DFT results

With r²SCAN, we obtain for ordered MgSe$_{0.5}$S$_{0.5}$ in P3m1, no. 156 (remark: signs depend on the cell's orientation) a piezoelectric constant e$_{15}$ of 0.17 C m⁻², a piezoelectric constant e$_{22}$ of -0.04 C m⁻², a piezoelectric constant e$_{31}$ of 0.22 C m⁻² and a piezoelectric constant e$_{33}$ of -0.54 C m⁻². Calculations on HgCu$_{2}$SiTeS$_{3}$ in Cm, no. 8 with r²SCAN (remark: signs depend on the cell's orientation) yield a piezoelectric constant e$_{31}$ of 0.15 C m⁻², a piezoelectric constant e$_{32}$ of 0.15 C m⁻², a piezoelectric constant e$_{33}$ of 0.08 C m⁻² and a piezoelectric constant e$_{35}$ of 0.01 C m⁻². Calculations on BBO in R3c, no. 161 with r²SCAN (remark: signs depend on the cell's orientation) yield a piezoelectric constant e$_{15}$ of 0.05 C m⁻², a piezoelectric constant e$_{22}$ of -0.05 C m⁻², a piezoelectric constant e$_{31}$ of 0.12 C m⁻² and a piezoelectric constant e$_{33}$ of -0.12 C m⁻². Calculations on BiBa$_{4}$SbO in I4mm, no. 107 with r2SCAN+rVV10 and r2SCAN (remark: signs depend on the cell's orientation) yield a piezoelectric constant e$_{15}$ of 0.13 C m⁻², a piezoelectric constant e$_{31}$ of -0.02 C m⁻² and a piezoelectric constant e$_{33}$ of 0.60 C m⁻². Calculations on MoVSrO$_{6}$ in P1, no. 1 with r2SCAN+U and HSE06 (remark: signs depend on the cell's orientation) yield a piezoelectric constant e$_{11}$ of -0.08 C m⁻², a piezoelectric constant e$_{12}$ of -0.15 C m⁻², a piezoelectric constant e$_{13}$ of -0.33 C m⁻², a piezoelectric constant e$_{14}$ of -0.11 C m⁻², a piezoelectric constant e$_{15}$ of 0.13 C m⁻² and a piezoelectric constant e$_{16}$ of -0.20 C m⁻². Calculations on Sc$_{3}$BO$_{6}$ in Cmc2$_{1}$, no. 36 with r²SCAN (remark: signs depend on the cell's orientation) yield a piezoelectric constant e$_{15}$ of 0.04 C m⁻², a piezoelectric constant e$_{24}$ of -0.59 C m⁻², a piezoelectric constant e$_{31}$ of -0.62 C m⁻², a piezoelectric constant e$_{32}$ of -1.30 C m⁻² and a piezoelectric constant e$_{33}$ of -0.17 C m⁻². With r²SCAN, we obtain for ZrZnCa$_{2}$S$_{5}$ in Cmc2$_{1}$, no. 36 (remark: signs depend on the cell's orientation) a piezoelectric constant e$_{15}$ of 0.13 C m⁻², a piezoelectric constant e$_{24}$ of 0.05 C m⁻², a piezoelectric constant e$_{31}$ of 0.28 C m⁻², a piezoelectric constant e$_{32}$ of 0.51 C m⁻² and a piezoelectric constant e$_{33}$ of 0.48 C m⁻². With r²SCAN, we obtain for half-Heusler SnPdHf (remark: signs depend on the cell's orientation) a piezoelectric constant e$_{14}$ of 0.13 C m⁻². With r2SCAN+rVV10 and r2SCAN, we obtain for Cs4Au6S5 in P31m (remark: signs depend on the cell's orientation) a piezoelectric constant e$_{11}$ of -0.05 C m⁻², a piezoelectric constant e$_{15}$ of -0.02 C m⁻², a piezoelectric constant e$_{31}$ of -0.08 C m⁻² and a piezoelectric constant e$_{33}$ of -0.07 C m⁻². With r²SCAN, we obtain for GaCd$_{2}$AgS$_{4}$ in Pmn2$_{1}$, no. 31 (remark: signs depend on the cell's orientation) a piezoelectric constant e$_{15}$ of 0.20 C m⁻², a piezoelectric constant e$_{24}$ of 0.19 C m⁻², a piezoelectric constant e$_{31}$ of 0.23 C m⁻², a piezoelectric constant e$_{32}$ of 0.26 C m⁻² and a piezoelectric constant e$_{33}$ of -0.38 C m⁻². With r2SCAN+rVV10 and r2SCAN, we obtain for Ga$_{2}$InAg$_{3}$Se$_{6}$ in I-4, no. 82 (remark: signs depend on the cell's orientation) a piezoelectric constant e$_{14}$ of -0.35 C m⁻², a piezoelectric constant e$_{15}$ of 0.01 C m⁻², a piezoelectric constant e$_{31}$ of 0.02 C m⁻² and a piezoelectric constant e$_{36}$ of -0.09 C m⁻². Calculations on Al$_{2}$SrTe$_{4}$ in I422, no. 97 with r2SCAN+rVV10 and r2SCAN (remark: signs depend on the cell's orientation) yield a piezoelectric constant e$_{14}$ of -0.08 C m⁻². Calculations on stannite GaZn$_{2}$CuSe$_{4}$ in I-42m, no. 121 with r²SCAN (remark: signs depend on the cell's orientation) yield a piezoelectric constant e$_{14}$ of 0.00 C m⁻² and a piezoelectric constant e$_{36}$ of -0.01 C m⁻². Calculations on Zr7O11N2 in P1 with r²SCAN (remark: signs depend on the cell's orientation) yield a piezoelectric constant e$_{21}$ of -0.44 C m⁻², a piezoelectric constant e$_{22}$ of 0.06 C m⁻², a piezoelectric constant e$_{23}$ of -0.30 C m⁻², a piezoelectric constant e$_{24}$ of 0.19 C m⁻², a piezoelectric constant e$_{25}$ of -0.23 C m⁻² and a piezoelectric constant e$_{26}$ of -0.44 C m⁻². With r²SCAN, we obtain for LiBeN2H5F4 in Pna21 (remark: signs depend on the cell's orientation) a piezoelectric constant e$_{15}$ of 0.01 C m⁻², a piezoelectric constant e$_{24}$ of -0.03 C m⁻², a piezoelectric constant e$_{31}$ of -0.27 C m⁻², a piezoelectric constant e$_{32}$ of -0.13 C m⁻² and a piezoelectric constant e$_{33}$ of 0.36 C m⁻². Calculations on SnPtS in Pca2$_{1}$, no. 29 with r²SCAN (remark: signs depend on the cell's orientation) yield a piezoelectric constant e$_{15}$ of -0.16 C m⁻², a piezoelectric constant e$_{24}$ of -0.07 C m⁻², a piezoelectric constant e$_{31}$ of -0.31 C m⁻², a piezoelectric constant e$_{32}$ of 0.00 C m⁻² and a piezoelectric constant e$_{33}$ of 0.07 C m⁻². With r2SCAN+rVV10 and r2SCAN, we obtain for CaGeSe$_{2}$ in Pm, no. 6 (remark: signs depend on the cell's orientation) a piezoelectric constant e$_{11}$ of -0.67 C m⁻², a piezoelectric constant e$_{12}$ of 0.21 C m⁻², a piezoelectric constant e$_{13}$ of -0.29 C m⁻², a piezoelectric constant e$_{15}$ of -0.09 C m⁻², a piezoelectric constant e$_{24}$ of 0.32 C m⁻² and a piezoelectric constant e$_{26}$ of -1.63 C m⁻². With r²SCAN, we obtain for La$_{2}$GeMoO$_{8}$ in I-4, no. 82 (remark: signs depend on the cell's orientation) a piezoelectric constant e$_{14}$ of -0.91 C m⁻², a piezoelectric constant e$_{15}$ of -0.22 C m⁻², a piezoelectric constant e$_{31}$ of 0.02 C m⁻² and a piezoelectric constant e$_{36}$ of -0.99 C m⁻². With r2SCAN+U and HSE06, we obtain for CrTa$_{3}$P$_{6}$O$_{24}$ in R3, no. 146 (remark: signs depend on the cell's orientation) a piezoelectric constant e$_{11}$ of 0.01 C m⁻², a piezoelectric constant e$_{14}$ of 0.05 C m⁻², a piezoelectric constant e$_{15}$ of 0.10 C m⁻², a piezoelectric constant e$_{22}$ of 0.07 C m⁻², a piezoelectric constant e$_{31}$ of 0.05 C m⁻² and a piezoelectric constant e$_{33}$ of -0.02 C m⁻². Calculations on BaSrMgWO6 in F-43m with r²SCAN (remark: signs depend on the cell's orientation) yield a piezoelectric constant e$_{14}$ of -0.43 C m⁻². Calculations on AlGaAg$_{2}$Te$_{4}$ in I-4, no. 82 with r2SCAN+rVV10 and r2SCAN (remark: signs depend on the cell's orientation) yield a piezoelectric constant e$_{14}$ of 0.11 C m⁻², a piezoelectric constant e$_{15}$ of 0.01 C m⁻², a piezoelectric constant e$_{31}$ of 0.01 C m⁻² and a piezoelectric constant e$_{36}$ of -0.02 C m⁻². Calculations on half-Heusler CoZrSb with r²SCAN (remark: signs depend on the cell's orientation) yield a piezoelectric constant e$_{14}$ of -0.42 C m⁻². With r²SCAN, we obtain for TbKP$_{4}$O$_{12}$ in P2$_{1}$, no. 4 (remark: signs depend on the cell's orientation) a piezoelectric constant e$_{34}$ of -0.10 C m⁻² and a piezoelectric constant e$_{36}$ of -0.06 C m⁻². Calculations on CsIO3 in Pmn21 with r²SCAN (remark: signs depend on the cell's orientation) yield a piezoelectric constant e$_{15}$ of -0.48 C m⁻², a piezoelectric constant e$_{24}$ of -0.14 C m⁻², a piezoelectric constant e$_{31}$ of -0.38 C m⁻², a piezoelectric constant e$_{32}$ of -0.03 C m⁻² and a piezoelectric constant e$_{33}$ of -0.65 C m⁻².